Simulation summary

Compound	Case	Method	Remark	Adsorption energy before reaction (negative if bound) [eV]	Reaction energy (from the separated reactants to the product) [eV]
Si(100)(2×1)-H, one H atop each dimer atom	etch step (*Ge)2(*GeH)SiF + HF(g) → (*Ge)2SiF2 + *GeH2 (HF breaking the Si-Ge dimer bond; Ge in place of three of the site's Si neighbours), surface unit cell of 1.18 nm²	ωB97M-V//r²SCAN+rVV10	not checked against measurements	-0.30	-1.48